Calculations on parallel CdI2-type ZnBr2-on-ZrS2 bilayer, AbC AbC stacked (site order bottom to top, uppercase = anion, coherently strained layers) with HSE06 on r2SCAN+rVV10 geometries (remark: not checked against measurements) yield a valence-band maximum (VBM) at Γ vs. vacuum above the slab of -7.094 eV, a share of the VBM partial charge density in layer 1 from the bottom of 100 %, a share of the VBM partial charge density in layer 2 from the bottom of 0.00 %, an E_CBM at M w.r.t. the vacuum above the top surface of -5.013 eV, a fraction of the CBM state localized on layer 1 from the bottom of 100 % and a fraction of the CBM state localized on layer 2 from the bottom of 0.00 %.
Calculations on a two-layer SnSSe on ZrSe2 heterostructure in the AbC BaC stacking, with S-Sn-Se sequence from the bottom in the top layer (site order bottom to top, uppercase = anion, coherently strained layers) with r2SCAN+rVV10 (remark: not checked against measurements) yield a valence-band maximum (VBM) at Γ vs. vacuum above the slab of -5.714 eV, a share of the VBM partial charge density in layer 1 from the bottom of 100 %, a share of the VBM partial charge density in layer 2 from the bottom of 0.00 %, an E_CBM at M w.r.t. the vacuum above the top surface of -5.168 eV, a fraction of the CBM state localized on layer 1 from the bottom of 31 % and a fraction of the CBM state localized on layer 2 from the bottom of 69 %.
With DFT-LDA, we obtain for a bilayer of GaSe-type Ga2SSe (S-Ga-Ga-Se from the bottom) on GaS in AbbA BccB stacking (site order bottom to top, uppercase = anion, coherently strained layers) (remark: not checked against measurements) a VB edge position relative to E_vac on the upper side of -5.807 eV and a conduction band minimum relative to the top vacuum level of -3.965 eV.
With rev-vdW-DF2, we obtain for a bilayer of boron phosphide on MoSSe (S-Mo-Se from the bottom) in AbA Ca stacking (site order bottom to top, uppercase = anion, coherently strained layers) (remark: not checked against measurements) a VB edge position relative to E_vac on the upper side of -5.202 eV and a conduction band minimum relative to the top vacuum level of -4.389 eV.
Calculations on an antiparallel bilayer of GaSe-type AlSe on GaSe in AbbA CbbC stacking (site order bottom to top, uppercase = anion, coherently strained layers) with optB86b-vdW (remark: not checked against measurements) yield a VB edge position relative to E_vac on the upper side of -5.658 eV and a conduction band minimum relative to the top vacuum level of -4.071 eV.
With optB86b-vdW, we obtain for polar α-In2Se3-type monolayer Ga2Te3 covered with a monolayer of PtS2 (30°-twisted 2×2-on-√3×√3 heterostructure, misfit strain in the polar layer, its octahedral side in contact, its dipole directed away from PtS2) (remark: not checked against measurements; rough, as the gap is nearly or fully closed) a VB edge position relative to E_vac on the upper side of -5.433 eV and a conduction band minimum relative to the top vacuum level of -5.321 eV.
Calculations on a bilayer of PtSSe (Se-Pt-S from the bottom) on PtSSe (S-Pt-Se from the bottom) in AbC BcA stacking (stacking listed bottom to top, anions in uppercase) with r2SCAN+rVV10 (remark: not checked against measurements) yield a valence band edge Ev relative to the upper vacuum level (at fractional position 0.25 along the line from Γ to K) of -6.447 eV, a share of the VBM partial charge density in layer 1 from the bottom of 50 %, a share of the VBM partial charge density in layer 2 from the bottom of 50 %, a CBM energy at 0.80 of the distance from Γ to K, referenced to the top-surface vacuum level of -5.117 eV, a fraction of the CBM state localized on layer 1 from the bottom of 50 % and a fraction of the CBM state localized on layer 2 from the bottom of 50 %.
Calculations on an NbOI2-type monolayer of TiOBr2 (relaxed from a polar start) with HSE06 on r2SCAN+rVV10 geometries (remark: not checked against measurements) yield a valence-band maximum (VBM) at Γ vs. vacuum above the slab of -7.543 eV and a conduction band minimum at Γ relative to the top vacuum level of -4.940 eV.
Calculations on the SnS-type PbS monolayer (relaxed from a polar initial structure) with r2SCAN+rVV10 (remark: not checked against measurements; it has no polar well) yield a valence band edge Ev relative to the upper vacuum level (at fractional position 0.80 along the line from Γ to Y) of -4.608 eV and a conduction band minimum relative to the vacuum above (at 0.84 of the way from Γ to X) of -2.516 eV.
Calculations on a bilayer of MoSiGeN4 (N-Si-N-Mo-N-Ge-N from the bottom) on MoSi2N4 in AbBcBbA CaAbAaC stacking (site order bottom to top, uppercase = anion, coherently strained layers) with optB86b-vdW (remark: not checked against measurements) yield a VB edge position relative to E_vac on the upper side of -6.012 eV and a conduction band minimum relative to the top vacuum level of -4.614 eV.
Calculations on a bilayer of GaSe-type In2SeTe (Se-In-In-Te from the bottom) in AbbA BccB stacking (sites lettered from the bottom, anions in capitals) with r2SCAN+rVV10 (remark: not checked against measurements) yield a valence band edge Ev relative to the upper vacuum level (at fractional position 0.15 along the line from Γ to K) of -5.352 eV, a share of the VBM partial charge density in layer 1 from the bottom of 60 %, a share of the VBM partial charge density in layer 2 from the bottom of 40 %, a conduction band minimum at Γ relative to the top vacuum level of -4.136 eV, a fraction of the CBM state localized on layer 1 from the bottom of 32 % and a fraction of the CBM state localized on layer 2 from the bottom of 68 %.
With optB86b-vdW, we obtain for a 3-layer stack of α-In2Se3-type Ga2Se3 (fourfold side down) in AbBcA BcCaB CaAbC stacking (stacking listed bottom to top, anions in uppercase) (remark: not checked against measurements; rough, as the gap is nearly or fully closed) a VB edge position relative to E_vac on the upper side of -6.144 eV and a conduction band minimum relative to the top vacuum level of -6.267 eV.
Calculations on monolayer MgCl2 on monolayer HfS2 in antiparallel AbC BaC stacking (site order bottom to top, uppercase = anion, coherently strained layers) with DFT-LDA (remark: not checked against measurements) yield a VB edge position relative to E_vac on the upper side of -6.311 eV and a conduction band minimum relative to the top vacuum level of -5.360 eV.
Calculations on a parallel bilayer of WSi2N4 in AbBcBbA BcCaCcB stacking (under a vertical pressure of 2 GPa, sites lettered from the bottom, anions in capitals) with r2SCAN+rVV10 (remark: not checked against measurements) yield a valence-band maximum (VBM) at Γ vs. vacuum above the slab of -4.967 eV, a share of the VBM partial charge density in layer 1 from the bottom of 94 %, a share of the VBM partial charge density in layer 2 from the bottom of 6 %, a K-valley conduction band edge Ec relative to the vacuum level on the upper side of -2.943 eV, a fraction of the CBM state localized on layer 1 from the bottom of 0.00 % and a fraction of the CBM state localized on layer 2 from the bottom of 100 %.
With DFT-LDA, we obtain for double-layer MoSSe with AbA BcB stacking order and Se-terminated outer surfaces (planes Se, Mo, S, S, Mo, Se) (biaxially strained by +2%, stacking written from the bottom layer up, anion sites capitalized) (remark: not checked against measurements) a VB edge position relative to E_vac on the upper side of -4.688 eV and a conduction band minimum relative to the top vacuum level of -4.196 eV.
With optB86b-vdW, we obtain for HfSSe(S-Hf-Se)/GaSe in AbbA CaB stacking, HfSSe on top and its atoms listed from the bottom (site order bottom to top, uppercase = anion, coherently strained layers) (remark: not checked against measurements) a VB edge position relative to E_vac on the upper side of -5.945 eV and a conduction band minimum relative to the top vacuum level of -5.154 eV.
With DFT-LDA, we obtain for a bilayer of GaSe-type GaInS2 (S-Ga-In-S from the bottom) on HfSe2 in AbC BccB stacking (site order bottom to top, uppercase = anion, coherently strained layers) (remark: not checked against measurements) a VB edge position relative to E_vac on the upper side of -5.933 eV and a conduction band minimum relative to the top vacuum level of -5.678 eV.
Calculations on a bilayer of MoSiGeN4 (N-Si-N-Mo-N-Ge-N from the bottom) in AbBcBbA BcCaCcB stacking (stacking listed bottom to top, anions in uppercase) with optB86b-vdW (remark: not checked against measurements) yield a VB edge position relative to E_vac on the upper side of -5.901 eV and a conduction band minimum relative to the top vacuum level of -4.965 eV.
Calculations on polar α-In2Se3-type monolayer Ga2Te3 covered with a monolayer of GaS (GaS (2×2) rotated 30° on the four-coordinate face of the polar monolayer (√3×√3), the latter strained to match and polarized toward the interface) with r2SCAN+rVV10 (remark: not checked against measurements) yield a valence band maximum relative to the vacuum above (at 0.47 of the way from Γ to K in the supercell's folded zone) of -4.603 eV, a share of the VBM partial charge density in layer 1 from the bottom of 100 %, a share of the VBM partial charge density in layer 2 from the bottom of 0.00 %, a conduction-band minimum relative to the vacuum above (M point, folded supercell BZ) of -4.142 eV, a fraction of the CBM state localized on layer 1 from the bottom of 100 % and a fraction of the CBM state localized on layer 2 from the bottom of 0.00 %.
Calculations on a bilayer of WSiGeN4 (N-Ge-N-W-N-Si-N from the bottom) on WSiGeN4 (N-Si-N-W-N-Ge-N from the bottom) in AbBcBbA BaAcAaB stacking (sites lettered from the bottom, anions in capitals) with HSE06 on r2SCAN+rVV10 geometries (remark: not checked against measurements) yield a valence-band maximum (VBM) at Γ vs. vacuum above the slab of -5.228 eV, a share of the VBM partial charge density in layer 1 from the bottom of 50 %, a share of the VBM partial charge density in layer 2 from the bottom of 50 %, a K-valley conduction band edge Ec relative to the vacuum level on the upper side of -3.129 eV, a fraction of the CBM state localized on layer 1 from the bottom of 50 % and a fraction of the CBM state localized on layer 2 from the bottom of 50 %.
With DFT-LDA, we obtain for a 6-layer stack of BN in Ab Bc Ca Bc Ab Bc stacking (stacking listed bottom to top, anions in uppercase) (remark: not checked against measurements) a VB edge position relative to E_vac on the upper side of -5.986 eV and a conduction band minimum relative to the top vacuum level of -2.006 eV.
With GGA-PBEsol, we obtain for an AgGaP2S6 monolayer with the CuInP2S6 prototype structure (relaxed from a polar initial structure) (remark: not checked against measurements; it has no polar well) a VB edge position relative to E_vac on the upper side of -5.743 eV and a conduction band minimum relative to the top vacuum level of -4.354 eV.
Calculations on monolayer MgCl2 on monolayer PtSe2 in antiparallel AbC AcB stacking (site order bottom to top, uppercase = anion, coherently strained layers) with rev-vdW-DF2 (remark: not checked against measurements) yield a VB edge position relative to E_vac on the upper side of -5.598 eV and a conduction band minimum relative to the top vacuum level of -4.314 eV.
With optB86b-vdW, we obtain for the AbC/AcB structure of antiparallel (AP) bilayer CdCl2 (stacking listed bottom to top, anions in uppercase) (remark: not checked against measurements) a VB edge position relative to E_vac on the upper side of -8.061 eV and a conduction band minimum relative to the top vacuum level of -4.366 eV.
With HSE06 on r2SCAN+rVV10 geometries, we obtain for an AbbA BccB bilayer of GaSe-type Ga2SeTe with an Se/Se interface, atomic planes Te-Ga-Ga-Se-Se-Ga-Ga-Te from the bottom (stacking listed bottom to top, anions in uppercase) (remark: not checked against measurements) a valence band edge Ev relative to the upper vacuum level (at fractional position 0.07 along the line from Γ to K) of -5.448 eV, a share of the VBM partial charge density in layer 1 from the bottom of 50 %, a share of the VBM partial charge density in layer 2 from the bottom of 50 %, a conduction band minimum at Γ relative to the top vacuum level of -3.615 eV, a fraction of the CBM state localized on layer 1 from the bottom of 48 % and a fraction of the CBM state localized on layer 2 from the bottom of 52 %.
Calculations on 4-layer GaSe with AbbA BccB CbbC AccA stacking (stacking listed bottom to top, anions in uppercase) with rev-vdW-DF2 (remark: not checked against measurements) yield a VB edge position relative to E_vac on the upper side of -5.417 eV and a conduction band minimum relative to the top vacuum level of -4.391 eV.
Calculations on an AbC AbC parallel bilayer of CdI2-structured ZnBr2 (stacking listed bottom to top, anions in uppercase) with optB86b-vdW (remark: not checked against measurements) yield a VB edge position relative to E_vac on the upper side of -7.069 eV and a conduction band minimum relative to the top vacuum level of -3.774 eV.
With rev-vdW-DF2 with spin-orbit coupling, we obtain for AcBbA BcCaB-stacked bilayer In2S3 (α-In2Se3 structure) with the tetrahedral sides facing each other (biaxially strained by -2%, stacking written from the bottom layer up, anion sites capitalized) (remark: not checked against measurements; a layer's own planes slip at some shifts, so it may keep its form only by symmetry) a valence-band maximum (VBM) at Γ vs. vacuum above the slab of -7.066 eV, a share of the VBM partial charge density in layer 1 from the bottom of 8 %, a share of the VBM partial charge density in layer 2 from the bottom of 92 %, a conduction band minimum at Γ relative to the top vacuum level of -6.155 eV, a fraction of the CBM state localized on layer 1 from the bottom of 49 % and a fraction of the CBM state localized on layer 2 from the bottom of 51 %.
Calculations on polar α-In2Se3-type monolayer In2Te3 covered with a monolayer of HfSe2 (30°-twisted 2×2-on-√3×√3 heterostructure, misfit strain in the polar layer, its octahedral side in contact, its dipole directed away from HfSe2) with rev-vdW-DF2 (remark: not checked against measurements) yield a VB edge position relative to E_vac on the upper side of -5.680 eV and a conduction band minimum relative to the top vacuum level of -5.201 eV.
With DFT-LDA, we obtain for a ZrSSe (S-Zr-Se from the bottom) on SnS2 bilayer in AbC AbC stacking (site order bottom to top, uppercase = anion, coherently strained layers) (remark: not checked against measurements) a VB edge position relative to E_vac on the upper side of -5.905 eV and a conduction band minimum relative to the top vacuum level of -5.628 eV.
With PBEsol with spin-orbit coupling, we obtain for an α-In2Se3-type monolayer of GaInSeTe2 with Te-Ga-Se-In-Te stacking from the bottom (reversed form, fourfold metal above, in the cell of the polar form with fourfold metal below) (remark: not checked against measurements) a valence-band maximum (VBM) at Γ vs. vacuum above the slab of -4.673 eV and an E_CBM − E_vac(top) at 0.95 of the way from Γ to M of -4.111 eV.
Calculations on a CuYP2Se6 monolayer with the CuInP2S6 prototype structure (polar-start relaxation, P pointing up) with PBEsol with spin-orbit coupling (remark: not checked against measurements; another form is lower than the polar one) yield a valence-band maximum (VBM) at Γ vs. vacuum above the slab of -5.486 eV and a K-valley conduction band edge Ec relative to the vacuum level on the upper side of -4.237 eV.